crystal & symmetry & system & theory & work function [eV] \\
\hline
RuIrZn6 & P-3m1 & (10-10) surface & r2SCAN & 4.49 \\
LuGa3 & P63/mmc, #194 & (0001) surface & r2SCAN+rVV10 & 4.38 \\
W2OsN & P63/mmc, #194 & (0001) surface & r2SCAN & 5.77 \\
Ta2V2WMo2As2 & I4/mmm, #139 & (001) surface & r2SCAN+rVV10 & 4.78 \\
Tb5Ag2Sb & Fmmm, #69 & (110) surface & r2SCAN+rVV10 & 3.47 \\
YPd2Ga & P63/mmc, #194 & (10-13) surface & PBEsol & 3.81 \\
ordered OsGe0.25Si0.75 & R-3m, #166 & (01-15) surface & r2SCAN & 4.84 \\
MnFe5Al2 & P-4m2, #115 & (001) surface & r2SCAN & 3.69 \\
MoReSi4 & P4/mmm & (211) surface & r2SCAN & 4.75 \\
AgHf8C4Br8 & P-3m1, #164 & (0001) surface & PBEsol & 3.90 \\
ScCu2Al & Fm-3m, #225 & (221) surface & r2SCAN & 3.53 \\
NbGaSi & Cmcm, #63 & (111) surface & r2SCAN & 4.26 \\
InBi & P4/nmm & (101) surface & rev-vdW-DF2 & 4.16 \\
Sc2NiGe6 & Cmmm, #65 & (100) surface, spin-unpolarized & r2SCAN & 4.37 \\
Sr2Th3Si3C & P63/mcm, #193 & (10-12) surface & r2SCAN & 2.98 \\
ZrVCu4 & F-43m, #216 & (100) surface & r2SCAN & 4.01 \\
Pt2CuIn & P4/mmm, #123 & (221) surface & r2SCAN & 4.54 \\
PdAl2 & Fm-3m, #225 & (211) surface & r2SCAN & 4.19 \\
Ru2ZrAl & P4/mmm, #123 & (101) surface & r2SCAN & 4.16 \\
PaCoSi & Pnma & (100) surface, no spin & r2SCAN & 4.36 \\
Ti2Mo2GeC3 & P63/mmc, #194 & (10-12) surface & r2SCAN & 3.90 \\
SrLa6ThZr6N14 & R-3, #148 & (10-11) surface & r2SCAN & 2.34 \\
Ac2Pd6Si & Pmmn & (011) surface & LDA & 4.17 \\
Ba2PdPt & P-3m1, #164 & (20-21) surface & r2SCAN & 2.22 \\